Relaxed structures from a DFT study of interstitial O near the interface of HfO2/SiO2 on Si(001)

They can include metastable forms and reference structures, such as a clean host or a free molecule. Learned potentials proposed many of the starting structures, and made any amorphous part.

A periodic cell (H4Hf33O131Si122, charge -2), relaxed in r2SCAN:
290
Lattice="10.8885 0 0 0 10.8885 0 1.0762 -0.3654 37.9438" pbc="T T T"
O 2.872 2.737 0.179
O 8.328 8.125 0.225
Si 9.48 9.272 0.245
Si 4.053 3.863 0.273
Si 2.019 7.047 0.348
Si 1.607 1.738 0.416
Si 4.121 9.396 0.415
Si 7.211 6.976 0.484
Si 7.526 1.799 0.55
Si 9.199 3.582 0.599
Si 0.259 8.147 1.525
Si 2.842 0.057 1.612
Si 5.693 2.786 1.643
Si 8.504 0.025 1.702
Si 3.043 5.469 1.707
Si 5.647 8.199 1.74
Si 8.319 5.388 1.789
Si 0.114 2.767 1.854
Si 4.289 1.383 2.97
Si 9.799 6.798 2.986
Si 1.542 9.529 2.988
Si 7.051 9.579 3.038
Si 1.577 4.164 3.062
Si 4.352 6.807 3.121
Si 9.795 1.297 3.19
Si 6.94 4.106 3.152
Si 5.643 0.029 4.378
Si 2.941 2.742 4.37
Si 8.36 2.708 4.436
Si 0.226 5.492 4.433
Si 2.923 8.191 4.38
Si 8.417 8.168 4.361
Si 5.655 5.468 4.527
Si 0.268 10.835 4.485
Si 1.617 1.372 5.782
Si 6.992 1.365 5.779
Si 4.262 4.083 5.799
Si 9.745 4.092 5.769
Si 1.579 6.847 5.779
Si 7.069 6.837 5.798
Si 4.296 9.543 5.758
Si 9.746 9.498 5.792
Si 8.372 -0.003 7.111
Si 0.222 2.725 7.127
Si 5.644 2.729 7.137
Si 2.919 5.473 7.133
Si 5.67 8.189 7.134
Si 2.96 0.016 7.156
Si 8.401 5.448 7.159
Si 0.216 8.158 7.162
Si 4.322 1.375 8.523
Si 9.725 1.359 8.478
Si 1.569 4.112 8.487
Si 7.006 4.081 8.498
Si 4.302 6.81 8.496
Si 9.753 6.804 8.534
Si 1.579 9.528 8.502
Si 7.035 9.547 8.5
Si 11.064 -0.023 9.836
Si 2.959 2.78 9.833
Si 5.699 0.018 9.871
Si 8.349 2.701 9.855
Si 5.655 5.442 9.865
Si 11.104 5.435 9.884
Si 2.958 8.182 9.865
Si 8.375 8.176 9.871
Si 1.57 1.38 11.081
Si 9.687 4.077 11.197
Si 1.589 6.814 11.219
Si 6.999 6.819 11.22
Si 4.362 9.537 11.215
Si 7.027 1.35 11.295
Si 4.318 4.096 11.273
Si 9.708 9.531 11.27
Si 2.978 0.097 12.421
Si 11.059 2.646 12.44
Si 2.966 5.504 12.606
Si 8.348 5.464 12.571
Si 5.691 8.172 12.642
Si 11.111 8.165 12.581
Si 8.328 -0.052 12.707
Si 5.671 2.719 12.666
Si 1.522 4.039 13.713
Si 1.675 9.598 13.738
Si 9.786 1.308 13.937
Si 9.739 6.806 13.943
Si 4.276 1.321 13.977
Si 7.011 4.126 14.008
Si 4.265 6.895 14.049
Si 7.006 9.465 14.18
Si 2.595 2.532 15.103
Si 10.938 5.174 15.099
Si 0.558 0.151 15.176
Si 8.71 2.967 15.168
Si 3.279 8.741 15.209
Si 5.841 5.733 15.339
Si 5.09 10.383 15.261
Si 8.248 7.816 15.49
O 1.557 1.37 15.594
O 9.831 4.072 15.646
O 7.048 6.747 15.764
H 0.828 5.781 16.199
O 2.917 3.396 16.427
O 8.09 2.208 16.453
O 2.47 8.557 16.641
O 11.218 10.194 16.556
H 5.366 -0.091 16.664
O 5.101 5.351 16.726
O 8.943 8.036 16.951
Si 1.304 9.298 17.536
O 6.409 3.491 17.931
Si 7.808 2.671 17.994
Si 2.511 3.375 18.011
O 10.031 5.862 18.061
O 1.006 3.963 18.22
Si 5.272 4.615 18.166
Si 9.795 7.452 18.237
O 11.239 8.195 18.218
O 2.632 1.852 18.497
O 9.166 3.429 18.452
O 3.775 4.187 18.647
O 2.068 10.193 18.629
O 7.455 1.357 18.812
Si 10.414 4.445 18.806
O 5.886 5.57 19.303
Si 2.067 0.702 19.482
O 8.995 7.737 19.619
O 11.399 1.087 19.742
O 6.605 10.014 19.895
Si 7.481 0.48 20.171
O 9.069 0.135 20.37
O 10.504 4.622 20.374
O 2.922 0.608 20.825
Si 6.306 5.182 20.844
Si 10.359 0.897 20.953
O 7.717 4.46 21.043
Si 9.182 7.928 21.237
Hf 5.968 8.778 21.285
O 5.193 4.141 21.426
O 6.979 1.276 21.459
O 6.323 6.649 21.532
O 10.361 8.87 21.607
O 10.013 2.288 21.737
O 3.225 5.78 21.658
O 4.107 8.243 21.795
Hf 9.454 4.272 22.036
O 7.836 8.535 22.008
O 2.747 3.188 22.147
O 9.231 6.51 22.055
O 11.074 0.213 22.236
Si 3.817 4.379 22.208
O 1.524 7.677 22.194
Si 3.005 7.21 22.367
O 5.546 10.208 22.589
Hf 3.049 1.077 22.773
Hf 0.701 9.267 23.13
O 11.136 4.769 23.189
O 2.621 9.961 23.203
Hf 6.824 0.831 23.414
Hf 7.56 6.774 23.381
O 4.796 1.911 23.537
O 1.452 1.811 23.644
O 8.458 2.729 23.615
O 8.612 0.184 23.739
Hf 10.202 1.428 23.812
O 6.395 5.103 23.769
O 3.776 4.606 23.857
O 3.355 7.233 24.035
Hf 1.733 3.782 24.14
O 8.766 5.149 24.053
O 5.847 7.694 24.087
Hf 4.432 9.279 24.135
Hf 10.449 6.123 24.715
O 11.496 7.883 24.698
O 8.756 7.618 24.797
O 10.959 10.619 24.781
Hf 7.465 3.8 24.997
Hf 4.983 5.964 24.953
O 6.042 10.27 24.984
O 3.568 0.35 25.066
O 10.948 3.012 25.256
O 6.726 1.79 25.373
Hf 4.565 2.216 25.549
O 1.362 5.494 25.452
O 2.708 2.983 25.834
O 5.526 4.053 25.938
Hf 2.155 7.349 26.025
O 3.707 8.792 26.042
O 6.727 6.294 26.288
O 3.75 6.061 26.522
O 8.69 9.801 26.505
O 9.784 6.055 26.595
Hf 6.942 -0.144 26.658
Hf 10.605 10.467 26.733
Hf 8.322 7.661 26.765
O 7.966 3.809 26.944
O 1.318 9.142 26.924
Hf 3.078 10.533 26.906
O 1.501 0.817 27.017
O 9.922 1.469 27.057
Hf 0.93 2.743 27.079
O 4.746 0.984 27.285
O 6.565 8.928 27.549
Hf 6.51 4.98 27.889
O 9.982 7.967 28.042
O 1.892 6.886 28.075
O 7.257 1.2 28.164
O 10.397 3.955 28.197
Hf 8.876 2.554 28.349
O 2.242 3.807 28.299
O 4.894 3.776 28.522
Hf 3.382 5.492 28.479
O 8.029 6.201 28.568
Hf 9.967 5.902 28.711
O 5.205 6.492 28.831
O 2.818 9.691 28.895
O 10.641 10.35 28.891
Hf 0.847 8.547 28.977
Hf 5.578 1.927 29.137
Hf 5.777 8.418 29.34
O 0.875 1.929 29.432
O 7.28 3.499 29.414
O 5.399 10.545 29.656
O 3.706 1.534 29.866
O 11.052 6.97 30.14
Hf 2.349 3.003 30.172
O 9.226 1.883 30.274
O 2.873 5.16 30.381
O 7.372 8.258 30.364
Hf 3.603 10.399 30.522
Hf 10.877 0.515 30.569
O 9.536 4.651 30.78
O 4.457 8.529 30.926
O 0.942 9.385 30.906
O 5.853 2.487 31.237
Hf 7.919 3.242 31.36
O 1.958 0.864 31.625
O 1.077 3.714 31.688
Si 7.704 8.445 31.927
Si 10.586 4.512 31.982
O 3.523 3.416 32.057
O 7.083 4.934 32.091
Hf 11.158 7.882 32.103
O 9.165 7.894 32.214
O 9.879 0.117 32.298
O 2.4 7.236 32.26
O 7.445 9.988 32.329
Hf 2.515 5.205 32.433
Si 4.837 2.616 32.498
O 11.231 5.836 32.642
O 7.812 1.748 32.681
O 3.225 9.856 32.748
O 6.517 7.61 32.764
Si 8.406 0.277 32.923
O 4.253 1.155 32.932
Hf 4.07 7.977 32.925
Si 2.748 0.49 33.004
O 4.738 5.964 32.952
O 9.803 3.599 33.116
Si 6.386 5.959 33.082
O 5.438 3.331 33.851
O 11.21 8.722 33.933
O 1.926 0.798 34.334
O 2.441 5.209 34.421
O 7.194 5.853 34.513
O 8.269 0.077 34.559
Si 9.999 3.453 34.751
O 3.436 7.637 34.828
O 11.519 2.903 35.135
O 8.814 2.522 35.315
O 9.642 4.92 35.333
O 9.272 7.473 35.273
Si 10.776 8.14 35.349
O 3.495 2.551 35.378
Si 5.119 2.812 35.364
Si 2.462 6.47 35.417
O 6.209 1.593 35.546
Si 1.964 1.968 35.452
Si 8.489 6.07 35.469
Si 7.821 1.256 35.554
O 11.846 6.999 35.766
O 5.444 3.815 36.626
O 10.81 9.229 36.606
O 1.874 1.267 36.925
O 2.891 5.891 36.897
O 7.856 6.013 36.979
O 8.149 0.776 37.067
H 10.785 3.66 37.233
H 5.851 9.605 37.154
O 4.114 7.896 37.896

A periodic cell (H4Hf33O131Si122), relaxed in r2SCAN:
290
Lattice="10.8885 0 0 0 10.8885 0 1.0762 -0.3654 37.9438" pbc="T T T"
O 2.863 2.746 0.132
O 8.325 8.127 0.187
Si 4.043 3.87 0.273
Si 9.468 9.283 0.255
Si 1.601 1.749 0.411
Si 2.013 7.063 0.369
Si 4.112 9.402 0.404
Si 7.207 6.985 0.485
Si 7.52 1.812 0.561
Si 9.192 3.592 0.593
Si 0.251 8.162 1.531
Si 2.836 0.066 1.601
Si 5.683 2.797 1.641
Si 8.494 0.034 1.706
Si 3.04 5.478 1.709
Si 5.641 8.211 1.73
Si 0.111 2.781 1.844
Si 8.318 5.399 1.784
Si 4.28 1.393 2.963
Si 9.793 6.809 2.985
Si 1.539 9.546 2.986
Si 7.042 9.588 3.035
Si 6.936 4.118 3.146
Si 1.571 4.174 3.059
Si 4.353 6.819 3.117
Si 9.794 1.31 3.184
Si 5.637 0.042 4.372
Si 8.357 2.721 4.428
Si 2.937 2.753 4.364
Si 0.223 5.505 4.428
Si 2.921 8.204 4.373
Si 8.412 8.181 4.357
Si 0.267 -0.038 4.481
Si 5.655 5.481 4.522
Si 1.615 1.386 5.777
Si 6.989 1.378 5.769
Si 4.259 4.096 5.789
Si 9.741 4.105 5.762
Si 1.577 6.861 5.77
Si 7.066 6.85 5.793
Si 9.743 9.513 5.783
Si 4.293 9.556 5.751
Si 2.958 0.03 7.148
Si 8.37 0.012 7.101
Si 0.221 2.741 7.119
Si 5.643 2.743 7.126
Si 2.919 5.487 7.122
Si 5.668 8.204 7.126
Si 8.4 5.463 7.151
Si 0.213 8.173 7.151
Si 4.322 1.389 8.512
Si 9.723 1.375 8.466
Si 1.57 4.129 8.476
Si 7.003 4.096 8.485
Si 4.301 6.823 8.484
Si 9.752 6.821 8.524
Si 1.577 9.542 8.489
Si 7.036 9.56 8.489
Si 11.061 -0.009 9.82
Si 8.349 2.72 9.841
Si 2.962 2.797 9.82
Si 5.701 0.033 9.858
Si 5.655 5.458 9.853
Si 11.107 5.455 9.871
Si 2.956 8.194 9.85
Si 8.374 8.191 9.863
Si 1.57 1.394 11.059
Si 9.688 4.101 11.179
Si 1.589 6.832 11.21
Si 6.997 6.832 11.212
Si 4.364 9.546 11.194
Si 7.03 1.367 11.278
Si 4.321 4.113 11.261
Si 9.708 9.548 11.258
Si 2.98 0.106 12.39
Si 11.059 2.667 12.412
Si 5.679 2.736 12.648
Si 2.969 5.52 12.594
Si 8.354 5.484 12.563
Si 5.688 8.185 12.632
Si 11.111 8.184 12.571
Si 8.329 -0.032 12.691
Si 1.519 4.053 13.69
Si 1.681 9.618 13.72
Si 4.281 1.328 13.938
Si 9.79 1.334 13.911
Si 9.736 6.835 13.943
Si 7.027 4.134 13.999
Si 4.266 6.905 14.047
Si 7.002 9.491 14.161
Si 0.564 0.188 15.138
Si 2.607 2.537 15.052
Si 10.941 5.193 15.072
Si 8.732 2.984 15.164
Si 3.28 8.761 15.192
Si 5.086 10.404 15.24
Si 5.868 5.747 15.313
Si 8.236 7.858 15.479
O 1.566 1.396 15.603
O 9.846 4.093 15.671
O 7.056 6.77 15.771
H 0.84 5.809 16.163
O 3 3.404 16.372
O 8.148 2.211 16.477
O 11.188 10.223 16.519
H 5.355 -0.063 16.646
O 2.466 8.598 16.638
O 5.171 5.326 16.723
O 8.886 8.109 16.978
Si 1.275 9.332 17.484
Si 2.552 3.415 17.927
Si 7.862 2.67 18
O 6.426 3.423 17.988
O 9.994 5.924 18.015
O 1.038 4.014 18.097
Si 5.313 4.587 18.143
Si 9.773 7.517 18.214
O 11.22 8.241 18.211
O 2.622 1.903 18.461
O 9.197 3.475 18.483
O 3.802 4.202 18.63
O 1.986 10.245 18.61
Si 10.462 4.503 18.665
O 7.589 1.374 18.898
O 5.955 5.522 19.301
Si 2.046 0.755 19.418
O 9.037 7.78 19.665
O 11.415 1.216 19.8
O 6.695 10.024 19.983
Si 7.554 0.502 20.243
O 10.662 4.725 20.244
O 9.127 0.216 20.586
O 2.95 0.607 20.741
Si 6.37 5.133 20.824
Si 10.45 0.993 21.056
O 7.802 4.456 21.107
Si 9.18 7.984 21.273
Hf 5.966 8.729 21.27
O 5.241 4.12 21.436
O 6.973 1.261 21.545
O 6.376 6.609 21.518
O 3.196 5.731 21.649
O 4.106 8.169 21.68
O 10.293 8.977 21.735
O 10.119 2.376 21.901
Hf 9.679 4.418 21.863
O 2.773 3.146 22.11
O 9.301 6.551 22.084
O 1.524 7.685 22.141
O 7.813 8.525 22.073
Si 3.833 4.344 22.166
O 11.279 0.293 22.28
Si 3.001 7.184 22.315
O 5.381 10.197 22.546
Hf 3.066 1.028 22.654
O 11.245 4.792 23.179
Hf 0.737 9.227 23.152
O 2.659 9.941 23.235
Hf 6.482 0.799 23.399
Hf 7.557 6.657 23.351
O 4.763 1.882 23.509
O 1.668 1.827 23.801
O 3.814 4.58 23.832
O 6.399 5.038 23.812
O 8.545 2.373 23.92
O 8.531 0.888 23.969
Hf 10.565 1.512 23.956
O 8.8 4.911 23.983
O 3.351 7.227 23.998
O 5.854 7.639 24.051
Hf 1.838 3.854 24.203
Hf 4.413 9.223 24.191
Hf 10.411 6.048 24.731
O 11.471 7.83 24.688
O 8.734 7.479 24.787
O 10.873 10.586 24.759
O 6.163 10.182 24.895
Hf 4.985 5.945 24.974
O 3.691 0.275 25.135
Hf 7.393 3.726 25.089
O 11.03 3.051 25.282
O 6.582 1.776 25.361
O 1.36 5.485 25.477
Hf 4.501 2.176 25.645
O 2.721 3.035 25.925
O 5.502 4.03 25.97
Hf 2.135 7.32 26.049
O 3.709 8.742 26.074
O 6.712 6.252 26.304
O 3.731 6.035 26.517
O 8.668 9.767 26.461
O 9.776 6.006 26.611
Hf 6.918 -0.209 26.679
Hf 8.316 7.596 26.779
Hf 10.571 10.437 26.792
O 1.495 0.789 26.939
O 1.306 9.128 26.917
O 9.926 1.456 27.032
O 7.954 3.79 26.961
Hf 3.052 10.477 26.964
Hf 0.953 2.727 27.18
O 4.71 0.977 27.337
O 6.543 8.897 27.542
Hf 6.497 4.966 27.949
O 9.976 7.95 28.029
O 7.258 1.175 28.127
O 1.907 6.891 28.088
O 10.385 3.929 28.201
O 2.237 3.812 28.341
Hf 8.879 2.513 28.379
O 4.893 3.757 28.545
Hf 3.384 5.488 28.519
O 8.022 6.203 28.57
Hf 9.958 5.869 28.762
O 5.213 6.472 28.837
O 2.793 9.701 28.926
O 10.626 10.343 28.879
Hf 0.831 8.523 29.004
Hf 5.591 1.909 29.18
O 0.903 1.897 29.379
O 7.295 3.475 29.417
Hf 5.778 8.404 29.379
O 5.419 10.538 29.658
O 3.72 1.528 29.883
O 11.057 6.946 30.133
Hf 2.352 2.989 30.215
O 9.251 1.874 30.271
O 2.888 5.142 30.398
O 7.383 8.242 30.368
Hf 10.889 0.5 30.595
Hf 3.626 10.399 30.555
O 9.54 4.667 30.746
O 4.454 8.522 30.92
O 0.89 9.375 30.907
O 5.849 2.498 31.238
Hf 7.92 3.246 31.402
O 1.94 0.867 31.609
O 1.056 3.699 31.678
Si 7.705 8.42 31.943
Si 10.574 4.514 31.971
O 3.507 3.397 32.071
O 7.064 4.935 32.073
O 9.163 7.853 32.209
Hf 11.154 7.877 32.154
O 9.876 0.114 32.291
O 2.397 7.227 32.258
O 7.456 9.965 32.325
Si 4.83 2.603 32.509
Hf 2.513 5.198 32.473
O 7.8 1.72 32.648
O 11.231 5.826 32.636
O 3.192 9.845 32.714
O 6.5 7.597 32.757
Si 8.402 0.26 32.935
O 4.247 1.119 32.872
Si 2.73 0.483 33.003
O 4.721 5.954 32.952
Hf 4.056 7.965 32.963
O 9.751 3.603 33.072
Si 6.372 5.946 33.092
O 5.439 3.314 33.845
O 11.189 8.737 33.938
O 1.911 0.792 34.322
O 2.432 5.215 34.434
O 7.184 5.843 34.505
O 8.258 0.074 34.558
Si 9.974 3.451 34.733
O 3.413 7.634 34.823
O 11.501 2.899 35.072
O 9.252 7.479 35.244
O 3.481 2.549 35.325
O 8.781 2.523 35.266
O 9.633 4.926 35.286
Si 1.948 1.972 35.445
Si 5.108 2.805 35.374
Si 2.438 6.472 35.449
Si 10.748 8.154 35.368
O 6.191 1.577 35.529
Si 8.479 6.072 35.472
Si 7.805 1.252 35.565
O 11.819 7 35.739
O 5.437 3.819 36.611
O 10.8 9.243 36.603
O 1.858 1.284 36.91
O 2.866 5.901 36.911
O 7.856 6.008 36.972
O 8.152 0.79 37.064
H 5.837 9.607 37.136
H 10.756 3.65 37.209
O 4.105 7.901 37.874

A periodic cell (H4Hf33O131Si122), relaxed in r2SCAN:
290
Lattice="10.8885 0 0 0 10.8885 0 1.0762 -0.3654 37.9438" pbc="T T T"
O 2.854 2.732 0.133
O 8.317 8.114 0.183
Si 9.462 9.269 0.248
Si 4.034 3.856 0.277
Si 1.591 1.736 0.41
Si 2.002 7.048 0.363
Si 4.101 9.388 0.404
Si 7.198 6.974 0.483
Si 7.511 1.798 0.555
Si 9.182 3.58 0.591
Si 0.242 8.148 1.529
Si 2.825 0.052 1.601
Si 5.675 2.781 1.642
Si 8.486 0.021 1.701
Si 3.029 5.465 1.709
Si 5.632 8.199 1.731
Si 0.101 2.768 1.845
Si 8.307 5.386 1.782
Si 4.271 1.378 2.964
Si 9.784 6.795 2.984
Si 1.529 9.531 2.987
Si 7.035 9.576 3.034
Si 6.927 4.105 3.147
Si 1.561 4.161 3.06
Si 4.343 6.806 3.117
Si 9.783 1.296 3.183
Si 5.63 0.029 4.373
Si 2.929 2.74 4.365
Si 8.349 2.707 4.43
Si 0.214 5.492 4.43
Si 2.912 8.191 4.376
Si 8.404 8.168 4.357
Si 5.645 5.469 4.523
Si 0.257 10.838 4.482
Si 1.607 1.373 5.779
Si 6.981 1.364 5.773
Si 4.251 4.082 5.792
Si 9.734 4.093 5.765
Si 1.568 6.847 5.773
Si 7.058 6.838 5.794
Si 4.285 9.544 5.754
Si 9.734 9.499 5.785
Si 8.361 -0.003 7.105
Si 0.214 2.729 7.123
Si 5.636 2.731 7.13
Si 2.909 5.472 7.126
Si 5.662 8.192 7.129
Si 2.952 0.019 7.151
Si 8.393 5.451 7.154
Si 0.205 8.161 7.155
Si 4.314 1.38 8.517
Si 9.717 1.361 8.468
Si 1.561 4.116 8.486
Si 6.999 4.084 8.491
Si 4.294 6.809 8.485
Si 9.744 6.808 8.531
Si 1.57 9.53 8.492
Si 7.027 9.547 8.498
Si 11.056 -0.02 9.824
Si 8.347 2.707 9.845
Si 2.955 2.784 9.832
Si 2.951 8.18 9.85
Si 5.693 0.026 9.864
Si 5.648 5.446 9.856
Si 11.097 5.443 9.881
Si 8.367 8.177 9.874
Si 1.562 1.38 11.071
Si 9.683 4.082 11.193
Si 1.585 6.822 11.214
Si 6.988 6.815 11.221
Si 4.352 9.536 11.194
Si 7.027 1.359 11.284
Si 4.318 4.105 11.27
Si 9.706 9.537 11.264
Si 2.965 0.084 12.402
Si 11.061 2.655 12.432
Si 2.965 5.515 12.602
Si 8.336 5.457 12.575
Si 5.679 8.183 12.629
Si 11.111 8.175 12.577
Si 8.33 -0.038 12.695
Si 5.678 2.728 12.658
Si 1.531 4.04 13.71
Si 1.667 9.608 13.752
Si 4.28 1.309 13.931
Si 9.787 1.324 13.93
Si 9.734 6.812 13.927
Si 7.01 4.119 14.036
Si 4.251 6.92 14.045
Si 7.001 9.482 14.154
Si 2.628 2.518 15.067
Si 10.941 5.183 15.072
Si 0.559 0.187 15.173
Si 8.73 2.968 15.191
Si 3.276 8.771 15.227
Si 5.093 10.398 15.245
Si 5.843 5.77 15.315
Si 8.241 7.844 15.452
O 1.569 1.395 15.617
O 9.848 4.084 15.679
O 7.059 6.765 15.764
H 0.848 5.811 16.15
O 3.069 3.336 16.402
O 8.186 2.19 16.523
H 5.369 -0.055 16.645
O 11.202 10.253 16.576
O 5.095 5.437 16.726
O 2.485 8.646 16.692
O 8.918 8.097 16.936
Si 1.284 9.36 17.545
O 6.51 3.613 17.87
Si 7.87 2.745 18.011
Si 2.608 3.382 17.953
O 10.044 5.911 17.974
O 1.087 3.982 18.079
Si 5.32 4.678 18.126
Si 9.785 7.499 18.181
O 11.218 8.248 18.232
O 9.249 3.471 18.505
O 2.689 1.892 18.553
O 3.845 4.202 18.64
Si 10.52 4.501 18.642
O 1.973 10.256 18.705
O 7.417 1.556 18.98
O 5.936 5.607 19.303
Si 2.091 0.762 19.524
O 8.977 7.714 19.603
O 0.596 1.282 19.911
O 6.678 10.103 19.959
Si 7.538 0.577 20.245
O 10.744 4.764 20.214
O 9.137 0.286 20.385
Si 6.419 5.219 20.803
O 2.964 0.595 20.868
Si 10.394 1.027 21.047
O 7.868 4.559 21.035
Si 9.225 7.996 21.187
Hf 6.049 8.837 21.306
O 10.444 8.93 21.449
O 5.352 4.16 21.452
O 6.433 6.69 21.511
O 3.34 5.763 21.624
O 7.111 1.219 21.654
Hf 9.728 4.492 21.815
O 10.05 2.426 21.891
O 4.205 8.25 21.85
O 1.627 7.675 22.049
O 7.916 8.609 22.04
O 2.904 3.161 22.14
O 9.352 6.607 22.082
Si 3.946 4.372 22.187
O 10.981 0.25 22.346
Si 3.091 7.185 22.328
O 5.447 10.292 22.582
Hf 3.159 1.068 22.78
Hf 0.769 9.18 23.002
O 11.293 4.824 23.143
O 2.628 9.962 23.219
Hf 7.605 6.689 23.346
Hf 6.61 0.887 23.55
O 1.572 1.865 23.648
O 4.918 1.97 23.594
O 3.853 4.624 23.84
O 6.475 5.064 23.812
Hf 10.395 1.607 23.908
O 8.368 2.137 23.946
O 8.859 4.926 23.952
O 3.37 7.223 24.007
O 5.898 7.655 24.051
Hf 4.458 9.221 24.11
Hf 1.864 3.849 24.154
O 11.474 7.848 24.58
O 9.69 -0.209 24.676
Hf 10.429 6.058 24.732
O 8.737 7.49 24.822
O 11.181 10.646 24.77
O 6.232 10.183 24.91
O 3.685 0.357 25.047
Hf 7.49 3.668 25.015
Hf 5.042 5.957 24.982
O 10.998 3.075 25.245
O 1.381 5.501 25.452
O 6.597 1.698 25.559
Hf 4.553 2.203 25.728
O 2.715 3.013 25.873
O 5.569 4.036 25.917
Hf 2.148 7.337 25.999
O 3.682 8.788 25.991
O 6.696 6.275 26.334
O 3.752 6.053 26.499
O 9.8 6.01 26.613
O 8.553 9.711 26.747
Hf 6.767 -0.25 26.802
Hf 8.296 7.57 26.823
Hf 10.473 10.447 26.812
O 1.469 0.796 26.934
O 7.986 3.773 26.92
O 1.242 9.116 26.875
Hf 3.007 10.477 26.906
O 9.928 1.474 27.042
Hf 0.931 2.727 27.146
O 4.701 0.863 27.345
O 6.342 8.823 27.55
Hf 6.498 4.913 27.903
O 1.94 6.906 28.057
O 9.975 7.903 28.077
O 7.256 1.146 28.206
O 10.386 3.92 28.204
O 2.237 3.787 28.31
Hf 8.861 2.511 28.384
O 4.899 3.651 28.435
Hf 3.365 5.471 28.481
O 8.019 6.165 28.559
Hf 9.958 5.852 28.78
O 5.208 6.375 28.861
O 2.783 9.706 28.858
O 10.613 10.341 28.854
Hf 0.833 8.504 28.973
Hf 5.588 1.875 29.223
O 0.892 1.889 29.377
O 7.287 3.481 29.417
Hf 5.719 8.326 29.396
O 5.394 10.511 29.697
O 3.701 1.516 29.886
O 11.103 6.919 30.131
Hf 2.337 2.98 30.203
O 9.255 1.885 30.278
O 7.36 8.226 30.343
O 2.889 5.119 30.37
Hf 3.579 10.376 30.524
Hf 10.881 0.496 30.584
O 9.531 4.673 30.749
O 4.37 8.481 30.897
O 0.906 9.373 30.875
O 5.838 2.505 31.245
Hf 7.919 3.249 31.403
O 1.926 0.865 31.609
O 1.048 3.705 31.668
Si 7.7 8.415 31.912
Si 10.567 4.516 31.972
O 3.494 3.393 32.066
O 7.06 4.933 32.075
Hf 11.156 7.874 32.134
O 9.163 7.851 32.166
O 9.873 0.106 32.282
O 2.381 7.221 32.263
O 7.457 9.96 32.3
Si 4.816 2.606 32.517
Hf 2.504 5.195 32.458
O 7.794 1.713 32.637
O 11.218 5.826 32.641
O 6.495 7.598 32.737
O 3.188 9.846 32.706
Si 8.396 0.252 32.922
O 4.238 1.125 32.888
O 4.713 5.957 32.94
Si 2.725 0.483 32.998
Hf 4.04 7.964 32.963
O 9.744 3.598 33.068
Si 6.364 5.95 33.085
O 5.426 3.32 33.849
O 11.177 8.727 33.925
O 1.903 0.786 34.319
O 2.43 5.203 34.419
O 8.244 0.065 34.545
O 7.168 5.85 34.502
Si 9.964 3.443 34.73
O 3.4 7.624 34.819
O 11.491 2.892 35.071
O 9.241 7.472 35.234
O 3.47 2.544 35.329
O 8.771 2.511 35.257
O 9.615 4.917 35.282
Si 1.938 1.964 35.444
Si 5.098 2.8 35.376
Si 2.426 6.456 35.439
Si 10.739 8.142 35.355
O 6.181 1.57 35.521
Si 8.466 6.067 35.468
Si 7.794 1.242 35.557
O 11.806 6.982 35.722
O 5.429 3.809 36.616
O 10.795 9.226 36.596
O 1.848 1.274 36.908
O 2.853 5.888 36.903
O 7.845 6.002 36.968
O 8.143 0.78 37.056
H 5.826 9.595 37.137
H 10.746 3.639 37.208
O 4.097 7.885 37.871
